crystal & symmetry & system & theory & remark & result \\
\hline
gas-phase dissociative ionization e⁻ + TeH(NEt2) → TeH + NEt2⁺ (rearranged) + 2 e⁻ & - & - & ωB97M-V//ωB97X-D3(BJ) & not checked against measurements & thermochemical threshold energy at 0 K 6.67 eV \\
silanol-terminated SiO$_2$(101) in the α-cristobalite structure, α$_{OH}$ = 4.9 OH/nm² (single silanols only) & - & reaction O-Mn(EtCp)* + NH3 → O-Mn(NH2)* + EtCpH (co-reactant's ligand exchange; following O-H* + Mn(EtCp)2 → O-Mn(EtCp)* + EtCpH; the grafted Mn is bonded to one O and one OH of the surface), 1.63 nm² supercell & HSE06-D3(BJ)//r2SCAN+rVV10 & r2SCAN+rVV10 missed its lab check on barriers; a lower path may exist & activation barrier (from the adsorbed state) 1.39 eV; transition-state energy (relative to the separated reactants) 0.47 eV \\
the reaction Mo((CH3)3CN)(N(CH3)2)2* → Mo((CH3)3CN)(N(CH3)2)* + N(CH3)2* on Mo/N-terminated β-Mo2N(001) & - & - & rev-vdW-DF2 & this method puts whole depositions too far uphill; the program warned about an electronic state & reaction energy (each species adsorbed separately) -0.07 eV \\
[Sb(C$_6$H$_5$O$_7$)(OH)$_3$]⁻ anion in water & - & octahedral, singlet, ligand bound by 1 alcohol O and 2 carboxyl O, protonated at carboxyl O; ligand, in any protonation state: citrate & ωB97M-V/SMD//B3LYP-D4 with no outer waters & - & intrinsic atomic orbital charge on Sb 2.40 e; intrinsic atomic orbital charge on the citrate ligand -1.89 e; mean intrinsic atomic orbital charge per hydroxide ligand -0.50 e; intrinsic atomic orbital charge on the most positive H 0.411 e \\
4H-SiC & P6$_3$mc & vanadium dopant on a Si site adjacent to the F interstitial, 4H polytype, charge -1, spin 1/2, on the hexagonal site of Si, about Cs symmetry, nucleus: Si with 4 C at 1.89 to 1.91 Å, 3.11 Å from the atom with the most spin, mean of 2 alike & DD-PBE0 on HSE06 geometries & a mean over unlike nuclei or directions & net spin on the atom (in its Voronoi cell) 0.005 electrons \\
β-Si3N4(0001) with 6.0 NH2 and 6.0 NH per nm² & - & band of the symmetric N-H stretch of hydrogen-bonded NH2 bonded to Hf and Si (one mode per cell) at the reacting site before the step N-H* + N-HfCl3* → (N)2HfCl2* + HCl (earlier: HfCl4 binds at N-H and loses Cl as HCl), 1.5 nm² cell & rev-vdW-DF2 & such values missed their lab check in r2SCAN+rVV10 & harmonic wavenumber 3267 cm-1 \\
non-crystalline InGaZnO$_4$ & - & O atom (bonded to 2 In and 1 Ga; 3.69 Å from the defect) at an O vacancy with one H 4.2 Å away (charge -1; as H on metal; the missing O was bonded to 2 In, 1 Ga and 1 Zn; the metals nearest to the vacant site are In at 1.6 Å, In at 2.0 Å, Zn at 2.2 Å, Ga at 3.3 Å and Ga at 3.4 Å) & r2SCAN & such values missed their lab check; a learned potential made the glass; metals trap two of the electrons, and in HSE06 such forms are almost never as stable as charge +1; the sign means little, as η is near 1 & quadrupole coupling C_Q of ¹⁷O -3.80 MHz; field-gradient asymmetry η 0.95 \\
Hf/N-terminated HfN(100) with adsorbed Hf(NH$_3$)Br & - & - & rev-vdW-DF2 & this method missed its lab check & formation energy (against Hf(s), HBr(g), NH3(g) and H2(g)) -1.99 eV \\
HfO$_2$ & - & PKA on the O sublattice, m-phase (baddeleyite, a < b < c, β = 99°), PKA coordinated by 4 Hf, 192 atoms, T = 0 K, recoil along [1 0.58 -0.25] at 31° to a bonded-neighbour direction, passing 1.0 Å from the O atom 2.8 Å downrange, one trajectory, E$_{PKA}$ = 35.7 eV & PBEsol on r2SCAN geometries & not checked against measurements & energy stored in the relaxed damage 5.17 eV \\
Ni$_3$Si & Pm$\bar{3}$m & Li dopant on a Si site & r2SCAN & not checked against measurements & solution energy (against bulk Li and bulk Si) 1.97 eV \\
amorphous indium-gallium oxide (1:5 In:Ga) & - & O atom (bonded to 3 Ga; 2.54 Å from the defect) at interstitial H (charge -1; as H on metal; nearest metals Ga at 1.6 Å, In at 2.1 Å, Ga at 3.0 Å, Ga at 3.0 Å and Ga at 3.3 Å) & HSE06 on r2SCAN geometries & such values missed their lab check; a learned potential made the glass; usually not the lowest form at this charge & quadrupole coupling C_Q of ¹⁷O 6.00 MHz \\
α-Al2O3 & R-3c & Ca on Al's site next to Y on Al's site, charge 0, spin 1/2, about C1 symmetry, nucleus: Al with 6 O at 1.81 to 1.98 Å, 1.96 Å from the atom with the most spin & DD-PBE0 on HSE06 geometries & the sign means little, as η is near 1 & quadrupole coupling eQVzz/h of ²⁷Al 3.65 MHz \\
SnF$_4$(001) surface & - & reaction Sn(OH)4* → Sn vacancy + Sn(OH)4(g) at a top Sn atom (originally bonded to 6 F), 1.65 nm² supercell & RPBE//r2SCAN+rVV10 & not checked against measurements; a state is an ion pair, not a neutral adsorbed molecule & desorption energy of the etch product 2.85 eV \\
elementary step SiHCl$_3$* → SiHCl$_2$* + Cl* on the Si termination of Mo$_3$Si(110) at 5.9 nm⁻² I precoverage & - & supercell area of 1.35 nm² & r2SCAN+rVV10//rev-vdW-DF2 & not checked against measurements; an adsorbed state may be short-lived & reaction energy (each species adsorbed separately) 1.86 eV \\
amorphous indium-zinc oxide (5:1 In:Zn) & - & In atom (with a share of the trapped electrons; neighbours O at 2.06, 2.14 and 2.21 Å; nearest metal In at 2.94 Å; 1.52 Å from the defect) at an O vacancy with one H 2.8 Å away (charge -1; as H on metal; the missing O was bonded to 3 In; the metals nearest to the vacant site are In at 1.5 Å, In at 1.9 Å, In at 2.3 Å, In at 2.8 Å and In at 3.4 Å) & LAK on r2SCAN geometries & such values missed their lab check, which had only other elements; a learned potential made the glass; metals trap two of the electrons, and in HSE06 such forms are almost never as stable as charge +1; the sign means little, as η is near 1 & quadrupole coupling C_Q of ¹¹⁵In -232 MHz; field-gradient asymmetry η 0.90 \\
tetragonal (P42/nmc) HfO2 with Ba on 3.12% of the cation sites and Ta on 6.25% of the cation sites & - & stress-free, one quasi-random Hf29Ta2BaO64 cell & PBEsol & not checked against measurements; the tetragonal cell is distorted, and is tetragonal only on average & mean optical permittivity 5.24 \\